Simulation summary

AlB₄N₅ [R3m], -0.5% biaxial strain in the (0001) plane by HSE06 -> calculated energy band gap 4.14 eV
TiHfMg₂O₆ [R3], +1.5% uniaxial strain along [0001], other dimensions held by PBEsol -> energy difference ΔE with respect to the unstrained lattice 2.033 meV per atom, σ (uniaxial, tension positive) 4.017 GPa
CsBrCl2 [R-3m] by HSE06 -> min. optical phonon freq. at Γ (imag. as negative) 45.49 cm-1
MgZnS2 [I-42d], +2% uniaxial strain along [110] by HISS (remark: without LO-TO splitting) -> ω_max(Γ) 353 cm-1
ZnTiZr₂ [P4₂/mmc] by PET-MAD-S 1.6 (machine-learned potential) -> min. optical phonon freq. at Γ (imag. as negative) 91.33 cm-1
Ru₅Nb [P-62m] by PET-OMAD-S (machine-learned potential) -> Hill shear modulus 130.6 GPa, E_VRH 339.9 GPa, elastic stiffness constant C11 452.0 GPa, elastic stiffness constant C12 196.4 GPa, elastic stiffness constant C13 188.9 GPa, elastic stiffness constant C33 518.2 GPa
Cd₂MgF₆ [P-31m], on the lattice of MgZn2F6 by HSE06 -> calculated Eg (direct) 6.931 eV
HgGeS [P3m1], +2.4% biaxial strain in the (0001) plane, other dimensions held by LDA (remark: doubtful: it relaxed to a cell whose proportions differ from the given one's by over 8%) -> min. optical phonon freq. at Γ (imag. as negative) 29.40 cm-1
Pd₃Co [P4/mmm] by SOGGA -> calculated energy band gap 0.00 eV
moissanite-6H (silicon carbide), -1% biaxial strain in the (10-10) plane by r2SCAN -> energy difference ΔE with respect to the unstrained lattice 3.781 meV per atom, average of the two in-plane principal stresses (tension taken as positive) -5.955 GPa
Ag₅Se [P-62m] by vdW-DF2 -> formation enthalpy 0.03 eV atom⁻¹
Ag₅ScSi [P4/mmm] by HISS -> N(E) within ~0.2 eV of EF 0.351 states/eV per atom